Task: estimate the SG4 result for a Ga-on-Al substitution (GaAl) in rhombohedral Al2Zr2Si2C5 in R-3m (12.5% Ga) (remark: doubtful: differences from other cells or methods may come from unequal k-meshes, smearings or other settings).
Answer: density of states within about 0.4 eV of the Fermi level 0.138 states/eV per atom

Q: What does r²SCAN give for an Ag-on-Ge substitution (AgGe) in orthorhombic copper germanium sulfide (Cu2GeS3) in Imm2 (1 in 5)?
A: The density of states within about 0.4 eV of the Fermi level is 0.341 states/eV per atom.

Task: estimate the GGA-PBEsol result for a Ga-on-Au substitution (GaAu) in tetragonal Cu-Au-Sn compound CuAuSn in I4/mmm (1 in 10).
Answer: density of states within about 0.4 eV of the Fermi level 0.307 states/eV per atom

Q: What does r2SCAN-L give for tetragonal Al2AgCuPtRhTi2 in I-4?
A: The density of states within about 0.4 eV of the Fermi level is 0.573 states/eV per atom.

Q: What does r²SCAN give for a Fe-on-Co substitution (FeCo) in tetragonal rubidium cobalt fluoride (RbCoF3) in P4/mmm (1 in 6) (remark: doubtful: the cells may be in different spin or electronic states, so their differences needn't come from the stated change)?
A: The density of states within about 0.4 eV of the Fermi level is 0.144 states/eV per atom.

Task: estimate the SOGGA result for a Hf-on-In substitution (HfIn) (7-fold site) in cubic Pd-In compound Pd3In7 in Im-3m (1 in 28).
Answer: density of states within about 0.4 eV of the Fermi level 0.268 states/eV per atom

Q: What does GGA-PBEsol give for Al substituting for Ge in BaAuGe in P213 (1 in 8)?
A: The density of states within about 0.4 eV of the Fermi level is 0.483 states/eV per atom.

Q: What does SG4 give for a Sb-on-Al substitution (SbAl) in D03 AlCu3 (1 in 8)?
A: The density of states within about 0.4 eV of the Fermi level is 0.272 states/eV per atom.

Q: What does r²SCAN give for Zn substituting for Ni (4-fold site) in CuNi5Te8 in I-4m2 (1 in 10)?
A: The density of states within about 0.4 eV of the Fermi level is 0.612 states/eV per atom.

Q: What does r²SCAN give for a neutral Ca-on-Au antisite in CaAuAl in Pnma (24-atom cell)?
A: The density of states within about 0.4 eV of the Fermi level is 0.451 states/eV per atom.

Task: estimate the GGA-PBEsol result for Zr substituting for Mo in γ-MoC in P-6m2 (1 in 18).
Answer: density of states within about 0.4 eV of the Fermi level 0.302 states/eV per atom

Q: What does BEEF-vdW give for a Hf-on-Zr substitution (HfZr) in hexagonal zirconium iridium boride (ZrIr3B4) in P6_3/m (25% Hf)?
A: The density of states within about 0.4 eV of the Fermi level is 0.273 states/eV per atom.

Q: What does mBEEF give for a neutral Ta vacancy (next to 8 Ta) in Ta3Nb in P4/mmm (32-atom cell)?
A: The density of states within about 0.4 eV of the Fermi level is 1.254 states/eV per atom.

Task: estimate the HSE result for a Na-on-Zr substitution (NaZr) (17-fold site) in hexagonal Zr5CSb3 in P6_3/mcm (1 in 20).
Answer: density of states within about 0.4 eV of the Fermi level 0.380 states/eV per atom

Task: estimate the HSEsol result for PdRhNi2AsP in P4mm.
Answer: density of states within about 0.4 eV of the Fermi level 0.309 states/eV per atom and energy of mixing from Rh2Ni2AsP and Pd2Ni2AsP in the P4mm structure 5.928 meV/atom

Task: estimate the GGA-PBEsol result for an Au-on-Co substitution (AuCo) (site 5 of 5) in trigonal Ru-Co-Cu compound Ru2Co5Cu5 in P3m1 (6.67% Au).
Answer: density of states within about 0.4 eV of the Fermi level 0.871 states/eV per atom, spin polarisation near the Fermi level -21.66 %, net spin moment of the cell 19.59 μB and largest spin moment on one atom 1.687 μB

Q: What does r2SCAN+SOC give for tetragonal Y-Pd-Cu compound Y3PdCu2 in P4/mmm?
A: The density of states within about 0.4 eV of the Fermi level is 0.663 states/eV per atom.

Task: estimate the GGA-PBEsol result for a Pt-on-Al substitution (PtAl) (site 1 of 3) in orthorhombic Ti-Al compound TiAl2 in Cmmm (1 in 24).
Answer: density of states within about 0.4 eV of the Fermi level 0.503 states/eV per atom

Q: What does HSE give for neutral O at an interstitial site (O_{i}) in cubic Ni-Cu-Al compound Ni3CuAl4 in Im-3m (32-atom cell)?
A: The density of states within about 0.4 eV of the Fermi level is 0.225 states/eV per atom.

Task: estimate the HSE result for a Zr-on-vanadium substitution (Zr_{V}) in hexagonal scandium vanadium boride (ScV2B6) in P6/mmm (1 in 12).
Answer: density of states within about 0.4 eV of the Fermi level 0.230 states/eV per atom

Task: estimate the MS0 result for a neutral Zr antisite on the In site (ZrIn) in tetragonal Sc-Zr-In compound ScZr9In2 in P4/mmm (24-atom cell).
Answer: density of states within about 0.4 eV of the Fermi level 1.197 states/eV per atom

Q: What does LDA (VWN)+SOC give for F substituting for N in δ′-NbN in P63/mmc (25% F)?
A: The density of states within about 0.4 eV of the Fermi level is 0.551 states/eV per atom.

Q: What does r²SCAN give for a Ru-on-In substitution (RuIn) in cubic Pt-In compound PtIn2 in Fm-3m (1 in 16)?
A: The density of states within about 0.4 eV of the Fermi level is 0.400 states/eV per atom.

Q: What does LDA give for cubic Ta-Fe compound Ta3Fe in Pm-3n?
A: The density of states within about 0.4 eV of the Fermi level is 0.768 states/eV per atom.